With RPBE on r2SCAN geometries, we obtain for Si substituting for Ru in amorphous Ru46W28N26 (averaged over sites) (remark: not checked against measurements; a learned potential made the glass; only 2 sites gave a value; sites were chosen for an easy hop of the host's atom) a barrier to jump into a neighbouring Ru vacancy of 0.57 eV.